According to ωB97M-V/SMD//B3LYP-D4, the third transition state in the aqueous cleavage of the Si-O bond of Si(OH)3-OSiF3 (a cluster model of SiO2) by water (3 further explicit waters, in pure water, associative path; at this point: Si-O breaks) has a Si-O Wiberg bond order (bond to the leaving group) of 0.21, an intrinsic atomic orbital charge on the central Si of 1.91 e and an intrinsic atomic orbital charge on the leaving O of -1.02 e.